{"compound": "Bi3AsTe3", "space_group": "P21/m", "method": "r2SCAN+rVV10", "field gradient Vzz (As) [×10²¹ V/m²]": 3.55, "field gradient's asymmetry (As)": 0.79, "quadrupole coupling size (As) [MHz]": 26.7, "highest NQR line (As) [MHz]": 14.7}
{"compound": "NbTl2KS4", "space_group": "Pmn21", "method": "r2SCAN+rVV10", "formation energy [eV/atom]": -0.94}
{"compound": "Zr4Ge2CN", "space_group": "P-3m1", "method": "r2SCAN", "wavelength (dip in reflectance) [nm]": 610, "reflectance (dip in reflectance) [%]": 49}
{"compound": "Ni7Rh3", "space_group": "C2/m", "method": "r2SCAN", "volume [Å³/atom]": 11.7}
{"compound": "BaLa2Te5O14", "space_group": "C2/c", "method": "r2SCAN", "electron mass (along b) [m_e]": 1.9, "electron mass (at 6° from the normal to the ab plane) [m_e]": 7.4, "electron mass (at 6° from a) [m_e]": 17}
{"compound": "SnIn3Te4", "space_group": "I4/mmm", "method": "r2SCAN+rVV10", "states at Fermi level with spin-orbit coupling [per eV per atom]": 0.40}
{"compound": "Zn8Cu", "space_group": "I4/mmm", "method": "r2SCAN", "mean Bader charge (Cu) [e]": -0.17, "mean Bader charge (Zn) [e]": 0.02}
{"compound": "Lu2CaO4", "space_group": "Cmcm", "method": "HSE06", "computed band gap [eV]": 4.76}
{"compound": "UP2O8Cl", "space_group": "C2/m", "method": "HSE06", "computed band gap [eV]": 3.08}
{"compound": "YNpGe2O8", "space_group": "I-4m2", "method": "r2SCAN", "energy above hull [meV/atom]": 52, "cohesive energy [eV/atom]": 5.92, "density [g/cm³]": 6.40, "formation energy with spin-orbit coupling [eV/atom]": -2.689}
{"compound": "Ra4Mn3CmO12", "space_group": "R-3m", "method": "r2SCAN+U", "formation energy [eV/atom]": -2.63}
{"compound": "ScAl2Si", "space_group": "I4/mmm", "method": "r2SCAN", "electrons per atom (filled shells, Sc 3d)": 2.2, "band centre from the Fermi level (filled shells, Sc 3d) [eV]": -2.04, "electrons per atom (filled shells, Al 3p)": 2.2, "band centre from the Fermi level (filled shells, Al 3p) [eV]": -3.68, "electrons per atom (filled shells, Si 3p)": 2.7, "band centre from the Fermi level (filled shells, Si 3p) [eV]": -3.35}